Computed values

C2H2* + O* -> CHC* + OH* on Mo (321) / r2SCAN+rVV10//rev-vdW-DF2 (remark: not checked against measurements) / reaction energy (each species adsorbed separately) 0.48 eV
the reaction NHN* → N2* + H* on Ru(10-11) / r2SCAN+rVV10//rev-vdW-DF2 (remark: not checked against measurements) / reaction energy (each species adsorbed separately) -0.37 eV